When a carbon-on-boron substitution in trigonal B₂La₃Pt₉Zn (space group P3̄m1) (sublattice concentration 1/4) is calculated with DFT (PBEsol), the density of states N(E) averaged over approximately E_F ± 0.4 eV is 0.250 states/eV per atom.
We ran MS0 on Ga substituting for B in LaRu2In2B (space group P4/mmm) (1 in 4) (remark: doubtful: it includes the strain energy of another functional's geometry) and found that its substitutional energy is -0.22 eV.
We ran N12 on a neutral antimony-on-indium antisite (4-fold site) in rhombohedral AgIn₄SbSe₈ (space group R3m) (pure-element reservoirs, 28-atom supercell) (remark: doubtful: it includes the strain energy of another functional's geometry) and found that its formation energy E_f is 0.75 eV.
We ran hybrid DFT (HSE06) on a neutral hafnium vacancy defect in monoclinic Fe₇Hf₂ (space group C2/m) (36 atoms per supercell) and found that its total magnetization of the cell is 68 μ_B and its largest atomic spin magnetic moment is 3.070 μ_B.
We ran PET-OMat-S (machine-learned potential) on tetragonal ScTeZr (space group P4/nmm) and found that its atomic volume is 23.0 Å³ per atom.
When a neutral zinc vacancy defect (5-fold site) in tetragonal AlLa₂Pt₄Zn₃ (space group P4̄m2) (pure-element reservoirs, 30-atom supercell) is calculated with PET-OMat-S (machine-learned potential), the formation energy E_f is 0.99 eV.
We ran HSEsol on a neutral Ni-on-Pt antisite (next to 4 Fe, 4 Ni and 4 Pt) in Fe2Pt3Ni3 (space group F222) (32-atom cell) (remark: doubtful: the cells may be in different spin or electronic states, so their differences needn't come from the stated change) and found that its density of states N(E) averaged over approximately E_F ± 0.4 eV is 0.258 states/eV per atom, its spin polarization near the Fermi level is -36.70 % and its total magnetization of the cell is 45.23 μ_B.
We ran SevenNet-l3i5 (machine-learned potential) on a neutral Se interstitial in Sc4As3Se (space group Pm-3m) (32-atom cell, from the pure elements) and found that its formation energy E_f is 2.91 eV.
We ran DFT (r2SCAN) on a neutral P vacancy (next to 1 Ga and 3 In) in In4GaP2As3 (space group P1) (30-atom cell) and found that its calculated energy separation between the highest filled and lowest empty states is 0.000 eV.
When a (101)-oriented surface of tetragonal Mo₅Ta₂ (space group I4/mmm) (9.4 Å thin film) is calculated with SOGGA, the electron work function is 3.74 eV.
When CaMg3O12 (space group C2) is calculated with DFT (r2SCAN), the atomic volume is 10.0 Å³ per atom.
We ran r²SCAN+SOC on the (10-10) surface of D019 Ti3Sn (space group P63/mmc) (10.1 Å film) and found that its calculated E_g is 0.00 eV.
We ran HSEsol on triclinic ordered Al₀.₇₅Ga₀.₂₅P₀.₅As₀.₅ (space group P1̄) and found that its orientationally averaged effective hole mass (harmonic average) is 0.214 m_0.
We ran DFT (LDA) on a neutral Cs interstitial in CsHgAlF6 (space group P312) (27-atom cell, from the pure elements) (remark: doubtful: it includes the strain energy of another functional's geometry) and found that its formation energy E_f is -2.13 eV.
When a two-dimensional structure of monoclinic ordered W₀.₆Mo₀.₄S₁.₄Se₀.₆ (space group Cm) (1L) is calculated with optB88-vdW (remark: doubtful), the electron affinity is 3.81 eV.
When a silver-on-platinum substitution in hexagonal AsLaPt (space group P6₃/mmc) (sublattice concentration 1/8) is calculated with hybrid DFT (HSE06), the substitutional energy is 1.81 eV.
When a (110)-oriented surface of tetragonal Fe₃Pd₅ (space group P4/mmm) (5.7 Å thin film) is calculated with DFT (PBEsol) (remark: doubtful), the spin polarization near the Fermi level is -71.14 %.
When rhombohedral ordered Cd₀.₅Zn₀.₅S₀.₇₅Se₀.₂₅ (space group R3m) is calculated with DFT (PBEsol), the θ_D from the mean sound velocity is 255.4 K.
We ran hybrid DFT (HSE06) on La4YAl3O12 (space group P-1) and found that its calculated E_g is 5.91 eV.
We ran DFT (PBEsol) on Sr2Ni2S5O (space group Amm2) and found that its calculated E_g is 0.00 eV.
We ran PET-MAD-S 1.6 (machine-learned potential) on a neutral indium vacancy defect (site 4 of 5) in monoclinic ordered In₀.₆₂₅Ga₀.₃₇₅As₀.₃₇₅Sb₀.₆₂₅ (space group Cm) (pure-element reservoirs, 32-atom supercell) and found that its formation energy E_f is 2.52 eV.
We ran HISS on monoclinic AgNiS₄ (space group P2/c) and found that its density of states N(E) averaged over approximately E_F ± 0.4 eV is 0.474 states/eV per atom.
When a neutral tungsten vacancy defect (next to 8 Al and 4 Cu) in tetragonal ordered W₁.₅Mo₀.₅CuAl₅ (space group P4/mmm) (pure-element reservoirs, 32-atom supercell) is calculated with MACE-MPA-0 (machine-learned potential), the formation energy E_f is 1.53 eV.
We ran DFT (r2SCAN) on a gallium-on-silicon substitution (site 1 of 2) in trigonal C₄MoSiTi₂ (space group P3m1) (sublattice concentration 1/6) and found that its density of states N(E) averaged over approximately E_F ± 0.4 eV is 0.370 states/eV per atom.